First-principles data

cassiterite (tin(IV) oxide), complex of a zinc-for-tin substitution and a missing oxygen atom (Zn_Sn–v_O), charge +1, spin 1/2, about Cs symmetry, nucleus: Sn with 6 O at 1.99 to 2.17 Å, 2.17 Å from the atom with the most spin by DD-PBE0 on HSE06 geometries (remark: the isotropic part lacks core polarization) → isotropic ¹¹⁹Sn hyperfine coupling constant A_iso 126 MHz, anisotropic ¹¹⁹Sn hyperfine coupling constant b (A∥ = a + 2b) 6.35 MHz